First-principles data

B2GP-PLYP-D3(BJ)//ωB97X-D3(BJ) gives the electron-impact fragmentation of RuHF gas into the cation RuH⁺ and the atomic anion F⁻ (remark: not checked against measurements; a ground state's spin is unsure) a reaction threshold energy from thermochemistry at 0 K of 9.21 eV. PBE0-D3(BJ)//ωB97X-D3(BJ) gives the gas-phase dissociative ionization e⁻ + GeCpCl3 → GeCl3⁺ + Cp + 2 e⁻ (remark: not checked against measurements) a reaction threshold energy from thermochemistry at 0 K of 11.00 eV. r2SCAN-D4//ωB97X-D3(BJ) predicts that the gas-phase dissociative electron attachment e⁻ + FeCl2(CO)4 → FeCl2(CO)3⁻ + CO (remark: not checked against measurements) has a reaction threshold energy from thermochemistry at 0 K of -2.20 eV. ωB97M-V//ωB97X-D3(BJ) predicts that the process e⁻ + Ru(PF₃)₂ → Ru(PF₃) + PF₃⁻ (dissociative attachment, gas phase) (remark: not checked against measurements; a ground state's spin is unsure) has a reaction threshold energy from thermochemistry at 0 K of 1.88 eV.